Simulation summary

Formula, Space group, Functional, Remark, Net moment [μB/atom]
SrPtB, P213, r²SCAN, -, 0.00
barium bromoiodide, Pnma, HSE06, -, 0.00
nickel trifluoride, R-3, PBE+U, -, 0.25
La₂BeNiO₅, Imma, r²SCAN+U, -, 0.00
InN, F-43m, r²SCAN+rVV10, -, 0.00
NaB2F7, Pnn2, GGA-PBE, -, 0.00
Li₂Ni₄TeO₈, I4/mmm, r²SCAN+U, -, 0.00
AsI3, P-3, r²SCAN+D4, -, 0.00
copper(III) fluoride, R-3c, GGA-PBE, -, 0.00
W₂BeB₂, P4/mbm, r²SCAN, -, 0.00
CsHfO₂F, P4/mmm, HSEsol, -, 0.00
NaMg₂PBr₂, R-3m, r²SCAN+rVV10, -, 0.00
EuNb₄O₆, P4/mmm, r²SCAN, the magnetic order is undecided, 0.62
U4Ru7Ge6, Im-3m, GGA-PBE, -, 0.24
Ca₂La₄Bi₃, I4/mmm, r²SCAN, -, 0.00
LiYFeH₆, F-43m, GGA-PBE, -, 0.00
Co₃Rh, P6₃/mmc, GGA-PBE, -, 1.51
BaNi₂As₄, I4/mmm, r²SCAN, -, 0.00
K2Pt2In, C2/c, r²SCAN, -, 0.00
CrB₃O₆, Fdd2, GGA-PBE, -, 0.00
SnTa₄Te₄, P4/mcc, r²SCAN+rVV10, -, 0.00
ZnBe(CO₃)₂, I-42d, HSE06, -, 0.00
NaHoO₂, R-3m, HSE06, 4f moments left out, 0.00
CaU₂N₄, P4/mmm, r²SCAN, -, 0.00